harmonic transition-state theory on optB88-vdW//rev-vdW-DF2 predicts that the surface reaction CCCH(O)O_ads → HCOO_ads + C2_ads over Mo(321) (remark: the same calculation in rev-vdW-DF2 missed its lab check on barriers) has a log10 kf(200 °C) in s⁻¹ of 9.6, a log10 kf(300 °C) in s⁻¹ of 10.3, a log10 kf(400 °C) in s⁻¹ of 10.8 and a log10 kb (s⁻¹ per site, unit coverages) at 300 °C of 5.0. harmonic transition-state theory on rev-vdW-DF2 predicts that the reaction RuCp2* + H* → Ru(Cp)* + CpH* on Ru(10-11) (remark: this method missed its lab check on barriers; the path may rise further; a lower path, on which other bonds change too, may exist; only an estimate, as no saddle converged) has a base-10 logarithm of the per-site forward rate constant in s⁻¹ at 200 °C and unit coverages of -2.9, a base-10 logarithm of the per-site forward rate constant in s⁻¹ at 300 °C and unit coverages of -0.2, a base-10 logarithm of the per-site forward rate constant in s⁻¹ at 400 °C and unit coverages of 1.8 and a log10 kb (s⁻¹ per site, unit coverages) at 300 °C of -20.3. harmonic transition-state theory on optB88-vdW//rev-vdW-DF2 predicts that the reaction of a surface-bound acac ligand with one O adatom yielding surface-bound CH3C(O)CHC(CH2)O and OH on the (111) face of Rh (acac: acetylacetonate) (remark: the same calculation in rev-vdW-DF2 missed its lab check on barriers) has a base-10 logarithm of the per-site forward rate constant in s⁻¹ at 200 °C and unit coverages of 2.5, a base-10 logarithm of the per-site forward rate constant in s⁻¹ at 300 °C and unit coverages of 4.4, a base-10 logarithm of the per-site forward rate constant in s⁻¹ at 400 °C and unit coverages of 5.8 and a log10 kb (s⁻¹ per site, unit coverages) at 300 °C of 3.7. harmonic transition-state theory on rev-vdW-DF2 predicts that H loss from SiH2N(C(CH3)(NCH3))(CH3)* to give SiHN(C(CH3)(NCH3))(CH3)* + H* on the Co(0001) facet (remark: this method missed its lab check on barriers) has a log10 kf(200 °C) in s⁻¹ of 12.0, a log10 kf(300 °C) in s⁻¹ of 12.1, a log10 kf(400 °C) in s⁻¹ of 12.2 and a log10 kb (s⁻¹ per site, unit coverages) at 300 °C of 10.4. harmonic transition-state theory on RPBE//rev-vdW-DF2 predicts that the reaction MoH(NH2)Cp2* + H* → Mo(NH2)Cp2* + H2* on Mo/N-terminated β-Mo2N(001) (remark: further bonds break past the saddle) has a base-10 logarithm of the per-site forward rate constant in s⁻¹ at 200 °C and unit coverages of 0.3, a base-10 logarithm of the per-site forward rate constant in s⁻¹ at 300 °C and unit coverages of 2.7, a base-10 logarithm of the per-site forward rate constant in s⁻¹ at 400 °C and unit coverages of 4.4 and a log10 kb (s⁻¹ per site, unit coverages) at 300 °C of 6.9. harmonic transition-state theory on optB88-vdW//rev-vdW-DF2 predicts that CH2CHCHCH* → CHCHCHCH* + H* on the Si-terminated (10-11) surface of hexagonal MoSi2 (remark: the same calculation in rev-vdW-DF2 missed its lab check on barriers; the barrier may be far too high, as the path may not begin at the reactant's lowest pose) has a log10 kf(200 °C) in s⁻¹ of 4.0, a log10 kf(300 °C) in s⁻¹ of 5.5, a log10 kf(400 °C) in s⁻¹ of 6.6 and a log10 kb (s⁻¹ per site, unit coverages) at 300 °C of 4.3. harmonic transition-state theory on optB88-vdW//rev-vdW-DF2 predicts that the surface reaction SiH2OC(CF3)(CHC(CF3)(O))(ads) → hfac(ads) + SiH2(ads) on Ir(211) (hfac: hexafluoroacetylacetonate) (remark: the same calculation in rev-vdW-DF2 missed its lab check on barriers; a pose with a barely broken bond is lower) has a log10 kf(200 °C) in s⁻¹ of 1.4, a log10 kf(300 °C) in s⁻¹ of 3.5 and a log10 kf(400 °C) in s⁻¹ of 4.9. harmonic transition-state theory on r2SCAN+rVV10//rev-vdW-DF2 predicts that Ti(C2H5)(CH3)Cl2* -> Ti(C2H4)(CH3)Cl2* + H* on γ-TiAl(110) with Al termination (remark: the same calculation in rev-vdW-DF2 missed its lab check on barriers; the slab's lower magnetic state isn't used; further bonds break past the saddle) has a log10 kf(200 °C) in s⁻¹ of 3.0, a log10 kf(300 °C) in s⁻¹ of 4.8, a log10 kf(400 °C) in s⁻¹ of 6.0 and a log10 kb (s⁻¹ per site, unit coverages) at 300 °C of 4.7. harmonic transition-state theory on r2SCAN+rVV10//rev-vdW-DF2 predicts that the reaction Ni(CO)4* → Ni(CO)3* + CO* on Ni/Si-terminated NiSi(111) precovered with 2.6 H per nm² (surface cell area 1.16 nm²) (remark: the same calculation in rev-vdW-DF2 missed its lab check on clean surfaces' barriers; an adsorbed state may be short-lived; only an estimate, as no saddle converged; may be too fast, as any rise to the separated fragments isn't counted) has a log10 kf(200 °C) in s⁻¹ of 11.9, a log10 kf(300 °C) in s⁻¹ of 12.0 and a log10 kf(400 °C) in s⁻¹ of 12.0. harmonic transition-state theory on rev-vdW-DF2 gives the reaction CHNH* → CH* + NH* on Hf/N-terminated HfN(100) (remark: this method missed its lab check on barriers; the program warned about an electronic state; a much lower path may exist) a log10 kf(200 °C) in s⁻¹ of -8.5, a log10 kf(300 °C) in s⁻¹ of -4.7, a log10 kf(400 °C) in s⁻¹ of -2.1 and a log10 kb (s⁻¹ per site, unit coverages) at 300 °C of 3.3. harmonic transition-state theory on rev-vdW-DF2 predicts that the reaction CHNH2* → NH2* + CH* on Si-terminated C54-TiSi2(111) (remark: this method missed its lab check on barriers) has a log10 kf(200 °C) in s⁻¹ of 2.4, a log10 kf(300 °C) in s⁻¹ of 4.2, a log10 kf(400 °C) in s⁻¹ of 5.5 and a log10 kb (s⁻¹ per site, unit coverages) at 300 °C of -4.2. harmonic transition-state theory on rev-vdW-DF2 gives the reaction SiH2I2* → SiH2I* + I* on Cu(111) (remark: this method missed its lab check on barriers; an adsorbate has partly split; it probably has a faster way to split) a log10 kf(200 °C) in s⁻¹ of 12.0, a log10 kf(300 °C) in s⁻¹ of 12.1 and a log10 kf(400 °C) in s⁻¹ of 12.1. harmonic transition-state theory on rev-vdW-DF2 predicts that the surface reaction Ti(NH2)Cl3_ads → TiCl3_ads + NH2_ads at the N/Ti-terminated (100) surface of TiN (remark: this method missed its lab check on barriers) has a log10 kf(200 °C) in s⁻¹ of -4.8, a log10 kf(300 °C) in s⁻¹ of -1.6, a log10 kf(400 °C) in s⁻¹ of 0.8 and a log10 kb (s⁻¹ per site, unit coverages) at 300 °C of 11.1.